Calculated properties

Calculations on [Y(HO2)(OH)(H2O)5]⁺(aq) (distorted dodecahedral, singlet, ligand bound by 1 O and 1 OH, protonated at coordinated O; ligand, in any protonation state: peroxide) with B3LYP-D4/C-PCM with no outer waters yield an interatomic distance from Y to the ligand's O donor atom of 2.254 Å, a bond length from Y to the ligand's OH of 2.455 Å, an Y–OOH distance of 2.170 Å, a shortest Y–O(water) distance of 2.424 Å and a maximum Y–O distance to coordinated water of 2.464 Å.